Q: What does r2SCAN+rVV10 with HSE06 band edges give for the RbF(100)/SrBi2Ta2O9(100) interface?
A: The E_v(film) - E_v(substrate) is -1.56 eV and the E_c(film) - E_c(substrate) is 2.44 eV.

Task: estimate the DFT (r2SCAN) result for rhombohedral HfTiC2 (space group R-3m, no. 166).
Answer: heat of formation -0.99 eV per atom

Q: What does r2SCAN+rVV10 give for the bcc W(110)/Pd5B2(100) interface, coincidence cell 2?
A: The ideal work of separation is 4.26 J/m^2, the shortest interatomic distance across the interface is 2.56 Å and the work function of the film minus that of the substrate is 0.134 eV.

Q: What does r2SCAN+rVV10 with HSE06 band edges give for P42/mnm TiO2(110) on F-43m GaN(110), fit 2?
A: The E_v(film) - E_v(substrate) is -2.08 eV and the E_c(film) - E_c(substrate) is -1.71 eV.
When the interface of GaN with TiO2 is measured, the valence band offset is 0.09 eV (GaN's edge is the higher, oxidised Ti film, XPS) and the conduction band offset is 0.34 eV (GaN's edge is the higher, oxidised Ti film, XPS).

Q: What does r2SCAN+rVV10 give for the ZnSiN2(010)/cubic ZnS(110) interface?
A: The ideal work of separation is 1.06 J/m^2, the shortest interatomic distance across the interface is 1.98 Å and the interface dipole is -0.272 eV.

Q: What does r2SCAN+rVV10 give for the Pd(111)/BeSe(111)A interface?
A: The shortest interatomic distance across the interface is 2.29 Å and the interface dipole is 1.03 eV.

Q: What does r2SCAN+rVV10 with HSE06 band edges give for the ZnPS3/BiOI vdW heterojunction (remark: this method failed a lab check: barrier for holes)?
A: The E_v(bottom layer) - E_v(top layer) is 0.00617 eV.

Q: What does r2SCAN+rVV10 give for Fd-3m TiW(110) [bcc (110)] on Fm-3m KBr(100), fit 2 (remark: this method failed a lab check: work of separation)?
A: The ideal work of separation is 0.460 J/m^2.

Task: estimate the r2SCAN+rVV10 result for the In(001)/CdTe(100) interface (remark: this method failed a lab check: work of separation).
Answer: ideal work of separation 0.473 J/m^2

Q: What does r2SCAN+rVV10 give for Fm-3m NaCl(100) on P-43m Cu3NbSe4(100)?
A: The shortest interatomic distance across the interface is 2.43 Å.

Q: What does r2SCAN+rVV10 give for the PdCoO2(0001)/BiTi8O7(010) interface?
A: The ideal work of separation is 4.11 J/m^2, the shortest interatomic distance across the interface is 2.22 Å and the work function of the film minus that of the substrate is 1.43 eV.

Task: estimate the DFT (r2SCAN) result for ZnGaTiN3 (space group Cc).
Answer: shear modulus μ 73 GPa and elastic modulus 194 GPa